Simulation summary

compound  theory  remark  result
a single Ga adatom on Al(111)  transition-state theory on r2SCAN+rVV10  this method missed its lab check on barriers; only a scale, as the barrier is under 3 kT  single-path hopping rate in the most favourable direction at 25 °C 2.1e+11 s⁻¹; single-path hopping rate in the most favourable direction at 100 °C 3.2e+11 s⁻¹; single-path hopping rate in the most favourable direction at 250 °C 5.4e+11 s⁻¹; single-path hopping rate in the most favourable direction at 400 °C 7.2e+11 s⁻¹
single chromium atom on the (100) face of iron  transition-state theory on RPBE  the same calculation in r2SCAN+rVV10 missed its lab check on barriers; functionals disagree on its spin  single-path hopping rate in the most favourable direction at 25 °C 6e+06 s⁻¹; single-path hopping rate in the most favourable direction at 100 °C 7.7e+07 s⁻¹; single-path hopping rate in the most favourable direction at 250 °C 1.4e+09 s⁻¹; single-path hopping rate in the most favourable direction at 400 °C 6.9e+09 s⁻¹
a single Ga adatom on monolayer WS2  transition-state theory on rev-vdW-DF2 with r2SCAN+rVV10's prefactor  the same calculation in r2SCAN+rVV10 missed its lab check on barriers; only a scale, as the barrier is under 3 kT  single-path hopping rate in the most favourable direction at 250 °C 1.5e+11 s⁻¹; single-path hopping rate in the most favourable direction at 400 °C 2.5e+11 s⁻¹
a single Ta adatom on Rh(111) under 1.5% of biaxial tension  transition-state theory on PBEsol  not checked against measurements  single-path hopping rate in the most favourable direction at 25 °C 210000 s⁻¹; single-path hopping rate in the most favourable direction at 100 °C 5.4e+06 s⁻¹; single-path hopping rate in the most favourable direction at 250 °C 2.2e+08 s⁻¹; single-path hopping rate in the most favourable direction at 400 °C 1.7e+09 s⁻¹
isolated silver adatom on a two-layer pseudomorphic silver film on the (110) surface of molybdenum  transition-state theory on PBEsol with r2SCAN+rVV10's prefactor  not checked against measurements; probably depends on the cell's size; the added element's arrangement is assumed  single-path hopping rate in the most favourable direction at 25 °C 9.1e+07 s⁻¹; single-path hopping rate in the most favourable direction at 100 °C 6.8e+08 s⁻¹; single-path hopping rate in the most favourable direction at 250 °C 6.7e+09 s⁻¹; single-path hopping rate in the most favourable direction at 400 °C 2.4e+10 s⁻¹
one Cr adatom on H/Si(100)-(2×1) with H–Si–Si–H dimers  transition-state theory on HSE06//r2SCAN+rVV10 with r2SCAN+rVV10's prefactor  the same calculation in r2SCAN+rVV10 missed its lab check on barriers; the adatom is metastable, as it's lower once it enters or rearranges the surface; it lies within the top layers, so is no ordinary adatom; may depend on the cell and k-mesh; only a scale, as the barrier is under 3 kT  single-path hopping rate in the most favourable direction at 400 °C 2.4e+11 s⁻¹
single chlorine atom on the (100) face of gold  transition-state theory on r2SCAN+rVV10  this method missed its lab check on barriers  single-path hopping rate in the most favourable direction at 25 °C 1.7e+10 s⁻¹; single-path hopping rate in the most favourable direction at 100 °C 4.8e+10 s⁻¹
lone O ad-atom directly on InAs(110), with no layer in between  transition-state theory on HSE06//r2SCAN+rVV10 with r2SCAN+rVV10's prefactor  the same calculation in r2SCAN+rVV10 missed its lab check on barriers; the saddle lies beneath the surface; the prefactor is assumed, and may be tenfold off  single-path hopping rate in the most favourable direction at 25 °C 4.9e-21 s⁻¹; single-path hopping rate in the most favourable direction at 100 °C 2.3e-14 s⁻¹; single-path hopping rate in the most favourable direction at 250 °C 9.4e-07 s⁻¹; single-path hopping rate in the most favourable direction at 400 °C 0.016 s⁻¹
single B atom adsorbed on clean orthorhombic NiSi(010) (Pnma axes, b shortest)  transition-state theory on RPBE with r2SCAN+rVV10's prefactor  the same calculation in r2SCAN+rVV10 missed its lab check on barriers; it lies within the top layers, so is no ordinary adatom; probably depends on the cell's size; the thin slab distorts; the surface is metastable, as it has a lower form  single-path hopping rate in the most favourable direction at 25 °C 0.00041 s⁻¹; single-path hopping rate in the most favourable direction at 100 °C 0.82 s⁻¹; single-path hopping rate in the most favourable direction at 250 °C 4800 s⁻¹; single-path hopping rate in the most favourable direction at 400 °C 600000 s⁻¹
lone Ta ad-atom directly on NiAl(110), with no layer in between  transition-state theory on RPBE with r2SCAN+rVV10's prefactor  the same calculation in r2SCAN+rVV10 missed its lab check on barriers  single-path hopping rate in the most favourable direction at 25 °C 3.3 s⁻¹; single-path hopping rate in the most favourable direction at 100 °C 1000 s⁻¹; single-path hopping rate in the most favourable direction at 250 °C 700000 s⁻¹; single-path hopping rate in the most favourable direction at 400 °C 2.6e+07 s⁻¹
single iron atom on the (100) face of silver  transition-state theory on PBEsol with r2SCAN+rVV10's prefactor  the same calculation in r2SCAN+rVV10 missed its lab check on barriers  single-path hopping rate in the most favourable direction at 25 °C 0.18 s⁻¹; single-path hopping rate in the most favourable direction at 100 °C 88 s⁻¹; single-path hopping rate in the most favourable direction at 250 °C 100000 s⁻¹; single-path hopping rate in the most favourable direction at 400 °C 5e+06 s⁻¹
lone Zr ad-atom directly on TaC(100), with no layer in between  transition-state theory on RPBE with r2SCAN+rVV10's prefactor  the same calculation in r2SCAN+rVV10 missed its lab check on barriers  single-path hopping rate in the most favourable direction at 25 °C 1.8e+10 s⁻¹; single-path hopping rate in the most favourable direction at 100 °C 4.2e+10 s⁻¹
a single Sb adatom on Ir(111)  transition-state theory on PBEsol with r2SCAN+rVV10's prefactor  the same calculation in r2SCAN+rVV10 missed its lab check on barriers  single-path hopping rate in the most favourable direction at 25 °C 1.8e+07 s⁻¹; single-path hopping rate in the most favourable direction at 100 °C 1.9e+08 s⁻¹; single-path hopping rate in the most favourable direction at 250 °C 2.8e+09 s⁻¹; single-path hopping rate in the most favourable direction at 400 °C 1.2e+10 s⁻¹
a single Co adatom on Ta(110) with Sb in a quarter of its top layer  transition-state theory on RPBE with r2SCAN+rVV10's prefactor  not checked against measurements; the adatom is metastable, as it's lower once it enters or rearranges the surface; the adatom is partly embedded, or the surface buckles under it; functionals disagree on its spin; the added element's arrangement is assumed  single-path hopping rate in the most favourable direction at 25 °C 0.075 s⁻¹; single-path hopping rate in the most favourable direction at 100 °C 45 s⁻¹; single-path hopping rate in the most favourable direction at 250 °C 64000 s⁻¹; single-path hopping rate in the most favourable direction at 400 °C 3.6e+06 s⁻¹
Mn/W(110) (single adatom, 1.5% biaxial compression)  transition-state theory on r2SCAN+rVV10  not checked against measurements  single-path hopping rate in the most favourable direction at 25 °C 4.5e+06 s⁻¹; single-path hopping rate in the most favourable direction at 100 °C 6.4e+07 s⁻¹; single-path hopping rate in the most favourable direction at 250 °C 1.3e+09 s⁻¹; single-path hopping rate in the most favourable direction at 400 °C 7.1e+09 s⁻¹
single Zr adatom on one-layer MoSe2  transition-state theory on PBEsol with r2SCAN+rVV10's prefactor  the same calculation in r2SCAN+rVV10 missed its lab check on barriers; a closer site of lower spin may have been missed; the adatom is metastable, as it's lower once it enters or rearranges the surface  single-path hopping rate in the most favourable direction at 25 °C 41 s⁻¹; single-path hopping rate in the most favourable direction at 100 °C 7800 s⁻¹; single-path hopping rate in the most favourable direction at 250 °C 3.1e+06 s⁻¹; single-path hopping rate in the most favourable direction at 400 °C 8.6e+07 s⁻¹